Calculated properties

Calculations on the Ge(SH)<sub>3</sub>⁺ + SH + 2e⁻ channel in electron ionization of gas-phase Ge(SH)<sub>4</sub> with r2SCAN-D4//ωB97X-D3(BJ) (remark: not checked against measurements) yield a thermodynamic energy threshold E<sub>thr</sub> at 0 K of 10.01 eV.
Calculations on the reaction PH(NH<sub>2</sub>)(g) + e⁻ → P(NH<sub>2</sub>)(g) + H⁻(g) with ωB97M-V//ωB97X-D3(BJ) (remark: not checked against measurements; a structure keeps a stray imaginary mode; a ground state's spin is unsure) yield a thermodynamic energy threshold E<sub>thr</sub> at 0 K of 2.52 eV.
Calculations on the gas-phase dissociative electron attachment e⁻ + SiH3 → SiH2⁻ + H with B2GP-PLYP-D3(BJ)//ωB97X-D3(BJ) (remark: not checked against measurements) yield a thermodynamic energy threshold E<sub>thr</sub> at 0 K of 1.92 eV.
Calculations on the gas-phase dissociative ionization e⁻ + Ir(MeCp)(C2H4)2 → Ir(MeCp)(C2H4)⁺ + C2H4 + 2 e⁻ with PBE0-D3(BJ)//ωB97X-D3(BJ) (remark: not checked against measurements) yield a thermodynamic energy threshold E<sub>thr</sub> at 0 K of 8.82 eV.
With r2SCAN-D4//ωB97X-D3(BJ), we obtain for the gas-phase dissociative electron attachment e⁻ + SbI3 → SbI2⁻ + I (remark: not checked against measurements; a ground state's spin is unsure) a thermodynamic energy threshold E<sub>thr</sub> at 0 K of -0.15 eV.
With PBE0-D3(BJ)//ωB97X-D3(BJ), we obtain for the gas-phase ion-pair formation e⁻ + NiCl2(NCMe) → NiCl2⁻ + MeCN⁺ + e⁻ (NCMe: acetonitrile) (remark: not checked against measurements) a thermodynamic energy threshold E<sub>thr</sub> at 0 K of 9.89 eV.
Calculations on the gas-phase dissociative electron attachment e⁻ + Ge(OH)(acac) → Ge(OH) + acac⁻ (acac: acetylacetonato) with PBE0-D3(BJ)//ωB97X-D3(BJ) (remark: not checked against measurements) yield a thermodynamic energy threshold E<sub>thr</sub> at 0 K of 1.31 eV.
Calculations on the gas-phase dissociative electron attachment e⁻ + B(SiCl3)Cl2 → BCl2 + SiCl3⁻ with B2GP-PLYP-D3(BJ)//ωB97X-D3(BJ) (remark: not checked against measurements) yield a thermodynamic energy threshold E<sub>thr</sub> at 0 K of 0.86 eV.
Calculations on the gas-phase dissociative ionization e⁻ + SO2Cl2 → SO2Cl + Cl⁺ + 2 e⁻ with r2SCAN-D4//ωB97X-D3(BJ) (remark: not checked against measurements) yield a thermodynamic energy threshold E<sub>thr</sub> at 0 K of 15.52 eV.
With r2SCAN-D4//ωB97X-D3(BJ), we obtain for the reaction SiOCl(g) + e⁻ → SiO(g) + Cl⁻(g) (remark: not checked against measurements) a thermodynamic energy threshold E<sub>thr</sub> at 0 K of -1.34 eV.
With r2SCAN-D4//ωB97X-D3(BJ), we obtain for the gas-phase dissociative electron attachment e⁻ + InH2(OEt) → InH(OEt)⁻ + H (remark: not checked against measurements) a thermodynamic energy threshold E<sub>thr</sub> at 0 K of 1.04 eV.
Calculations on the gas-phase dissociative ionization e⁻ + IMe → C5H7N2 (SMILES [CH2]n1[c-][n+](C)cc1) + H⁺ + 2 e⁻ (parent molecule: 1,3-dimethylimidazol-2-ylidene) with CCSD(T)//ωB97X-D3(BJ) yield a thermodynamic energy threshold E<sub>thr</sub> at 0 K of 17.66 eV.
With B2GP-PLYP-D3(BJ)//ωB97X-D3(BJ), we obtain for the dissociative attachment process e + ZrCl<sub>3</sub> → Cl + ZrCl<sub>2</sub>⁻ in the gas phase (remark: not checked against measurements) a thermodynamic energy threshold E<sub>thr</sub> at 0 K of 3.82 eV.
With ωB97M-V//ωB97X-D3(BJ), we obtain for the gas-phase dissociative electron attachment e⁻ + B(NH3) → B⁻ + NH3 (remark: not checked against measurements; the neutral has a lower form) a thermodynamic energy threshold E<sub>thr</sub> at 0 K of 0.22 eV.
Calculations on the gas-phase electron-impact dissociative ionization e + AuCl(PF<sub>3</sub>) → Au(PF<sub>3</sub>)⁺ + Cl + 2e with PBE0-D3(BJ)//ωB97X-D3(BJ) (remark: not checked against measurements) yield a thermodynamic energy threshold E<sub>thr</sub> at 0 K of 11.74 eV.
With r2SCAN-D4//ωB97X-D3(BJ), we obtain for electron-impact production of S⁺ from gaseous PS with neutral P and 2 free electrons in the final state (remark: not checked against measurements) a thermodynamic energy threshold E<sub>thr</sub> at 0 K of 14.92 eV.
With r2SCAN-D4//ωB97X-D3(BJ), we obtain for the gas-phase reaction e + Ir(N<sub>2</sub>) → N<sub>2</sub>⁺ + Ir + 2e (remark: not checked against measurements) a thermodynamic energy threshold E<sub>thr</sub> at 0 K of 16.88 eV.
With PBE0-D3(BJ)//ωB97X-D3(BJ), we obtain for the gas-phase dissociative ionization e⁻ + SiMe2(OEt)2 → SiMe(OEt)2 + CH3⁺ + 2 e⁻ (remark: not checked against measurements) a thermodynamic energy threshold E<sub>thr</sub> at 0 K of 13.89 eV.
With CCSD(T)//ωB97X-D3(BJ), we obtain for dissociative electron attachment to gas-phase LaH producing La⁻ and H (remark: not checked against measurements; an atom's spin-orbit lowering may be too small) a thermodynamic energy threshold E<sub>thr</sub> at 0 K of 2.22 eV.
With B2GP-PLYP-D3(BJ)//ωB97X-D3(BJ), we obtain for the gas-phase ion-pair formation e⁻ + YCl2(SMe) → YCl(SMe)⁺ + Cl⁻ + e⁻ (remark: not checked against measurements) a thermodynamic energy threshold E<sub>thr</sub> at 0 K of 7.92 eV.
Calculations on the gas-phase dissociative electron attachment e⁻ + TaCl4(StBu) → TaCl4 + StBu⁻ with B2GP-PLYP-D3(BJ)//ωB97X-D3(BJ) (remark: not checked against measurements) yield a thermodynamic energy threshold E<sub>thr</sub> at 0 K of 1.00 eV.
Calculations on the gas-phase ion-pair formation e⁻ + GeH3(SiH3) → GeH3⁻ + SiH3⁺ + e⁻ with r2SCAN-D4//ωB97X-D3(BJ) (remark: not checked against measurements) yield a thermodynamic energy threshold E<sub>thr</sub> at 0 K of 9.69 eV.
With CCSD(T)//ωB97X-D3(BJ), we obtain for the gas-phase dissociative ionization e⁻ + SnMe2Br2 → SnMe2Br⁺ + Br + 2 e⁻ (remark: not checked against measurements) a thermodynamic energy threshold E<sub>thr</sub> at 0 K of 10.40 eV.
Calculations on the gas-phase dissociative ionization e⁻ + SrCl → Sr + Cl⁺ + 2 e⁻ with B2GP-PLYP-D3(BJ)//ωB97X-D3(BJ) (remark: not checked against measurements) yield a thermodynamic energy threshold E<sub>thr</sub> at 0 K of 17.16 eV.
Calculations on the gas-phase dissociative ionization e⁻ + Te(NH2)(NEtMe) → Te(NEtMe)⁺ + NH2 + 2 e⁻ with ωB97M-V//ωB97X-D3(BJ) (remark: not checked against measurements; a ground state's spin is unsure; spin-contaminated) yield a thermodynamic energy threshold E<sub>thr</sub> at 0 K of 9.62 eV.
With ωB97M-V//ωB97X-D3(BJ), we obtain for the dissociative (e,2e) ionization of gas-phase Rh(CO)(PF<sub>3</sub>) to CO⁺ and neutral Rh(PF<sub>3</sub>) (remark: not checked against measurements) a thermodynamic energy threshold E<sub>thr</sub> at 0 K of 15.43 eV.
Calculations on the gas-phase electron-impact dissociative ionization e + CHFClI → CHClI⁺ + F + 2e with r2SCAN-D4//ωB97X-D3(BJ) yield a thermodynamic energy threshold E<sub>thr</sub> at 0 K of 12.45 eV.
With ωB97M-V//ωB97X-D3(BJ), we obtain for the F⁻ + MoF<sub>4</sub>(OH)⁺ ion-pair channel of gas-phase MoF<sub>5</sub>(OH) under electron impact (remark: not checked against measurements; a structure keeps a stray imaginary mode) a thermodynamic energy threshold E<sub>thr</sub> at 0 K of 9.66 eV.
With PBE0-D3(BJ)//ωB97X-D3(BJ), we obtain for the dissociative (e,2e) reaction of gas-phase IrI(CO)3 leading to neutral Ir(CO)3 and the I⁺ ion (remark: not checked against measurements; includes a large, rough spin-orbit shift) a thermodynamic energy threshold E<sub>thr</sub> at 0 K of 13.36 eV.
Calculations on the gas-phase dissociative electron attachment e⁻ + Ge(CH2Ph)Cl3 → Ge(CH2Ph)Cl2⁻ + Cl with ωB97M-V//ωB97X-D3(BJ) (remark: not checked against measurements) yield a thermodynamic energy threshold E<sub>thr</sub> at 0 K of 0.85 eV.
Calculations on the gas-phase dissociative electron attachment e⁻ + InHFCl → InFCl + H⁻ with ωB97M-V//ωB97X-D3(BJ) (remark: not checked against measurements) yield a thermodynamic energy threshold E<sub>thr</sub> at 0 K of 2.15 eV.
With B2GP-PLYP-D3(BJ)//ωB97X-D3(BJ), we obtain for the gas-phase dissociative ionization e⁻ + RhCl(PF3)2 → RhCl(PF3) + PF3⁺ + 2 e⁻ (remark: not checked against measurements; a ground state's spin is unsure) a thermodynamic energy threshold E<sub>thr</sub> at 0 K of 13.55 eV.